* R-3m CuAlO2(01-12) on R3m GeTe(11-20): r²SCAN+rVV10 work of separation 0.571 J/m², shortest distance across 2.52 Å, interface dipole -0.222 eV
* Fm-3m ZrN(100) on Fm-3m NbC(100): r²SCAN+rVV10 work of separation 3.62 J/m², shortest distance across 2.24 Å, contact potential -1.63 eV